{"compound": "O3 adsorbed on hydroxylated α-Al2O3(1-102), with 4.1 terminal OH and 4.1 bridging OH per nm²", "system": "coverage 0.82 per nm², intact", "method": "r2SCAN+rVV10", "remark": "not checked against measurements", "adsorption energy (negative if bound) [eV]": -1.06}
{"compound": "HfC", "space_group": "Fm-3m", "system": "Co on Hf's site, rich limits set by the pure elements or spontaneous vacancies, ignoring other compounds", "method": "r²SCAN", "remark": "not checked against measurements", "solution energy (Hf-rich, Co from bulk Co) [eV]": 5.00, "solution energy (C-rich, Co from bulk Co) [eV]": 3.55}